Computed values

With DFT-r2SCAN, we obtain for BaIn₄GeSi₂ (P4/mmm) a mean density of states in a window of roughly ±0.2 eV centred on E_F of 0.386 states/eV per atom.
Calculations on FePtCu₂ (P4mm) with r2SCAN+SOC yield a mean density of states in a window of roughly ±0.2 eV centred on E_F of 0.496 states/eV per atom, a maximum local spin moment of 3.133 μ_B and a maximum on-site orbital magnetic moment (absolute value) of 0.064 μ_B.
With rev-vdW-DF2, we obtain for HfZrS₃Te (P3m1) a mean density of states in a window of roughly ±0.2 eV centred on E_F of 0.246 states/eV per atom.
Calculations on Ta₃Cu₂ (I4/mmm) (external pressure of 4 GPa) with DFT-HSE06 yield a mean density of states in a window of roughly ±0.2 eV centred on E_F of 0.438 states/eV per atom.
With optB88-vdW, we obtain for Ta₅Rh (Cmmm) a mean density of states in a window of roughly ±0.2 eV centred on E_F of 0.780 states/eV per atom.
With DFT-PBEsol, we obtain for TiTaCo2Si2 (Amm2) (-3.6% biaxial strain in the (010) plane) a mean density of states in a window of roughly ±0.2 eV centred on E_F of 0.841 states/eV per atom, a strain energy per atom of 10.63 meV/atom and an average in-plane normal stress (+ tensile, − compressive) of -2.317 GPa.
Calculations on HfPdZn₂ (F4̄3m) with rSCAN yield a mean density of states in a window of roughly ±0.2 eV centred on E_F of 0.382 states/eV per atom and an average Fermi velocity of 5.111 10⁵ m/s.
With r2SCAN+rVV10, we obtain for ordered Ge₀.₅Sn₀.₅ (Pmna) (in the SiSn lattice) a mean density of states in a window of roughly ±0.2 eV centred on E_F of 0.071 states/eV per atom.
Calculations on Fe₃PbSb₂ (P6̄m2) with DFT-PBEsol yield a mean density of states in a window of roughly ±0.2 eV centred on E_F of 0.905 states/eV per atom, a degree of spin polarisation around E_F of -39.50 %, a Voigt–Reuss–Hill shear modulus of 45.23 GPa, a Hill-averaged Young's modulus of 116.2 GPa, a c11 of 162.2 GPa and a c12 of 78.46 GPa.
Calculations on SnGe₂ (P3̄m1) with DFT (LDA) yield a mean density of states in a window of roughly ±0.2 eV centred on E_F of 0.038 states/eV per atom.
Calculations on Ni₃Co₂Cu (P3̄m1) with DFT (LDA) yield a mean density of states in a window of roughly ±0.2 eV centred on E_F of 1.780 states/eV per atom, a degree of spin polarisation around E_F of -82.37 % and a maximum local spin moment of 1.669 μ_B.
With DFT-r2SCAN, we obtain for Ba₂SrIn₂ (P3̄m1) a mean density of states in a window of roughly ±0.2 eV centred on E_F of 0.643 states/eV per atom, a ħω_p (directional average) of 1.881 eV, an in-plane Drude plasma frequency of 1.964 eV, an intraband plasma energy for polarisation parallel to the c axis of 1.702 eV, a ρ × λ (directional average) of 52.17 10⁻¹⁶ Ω m² and a basal-plane ρλ of 47.29 10⁻¹⁶ Ω m².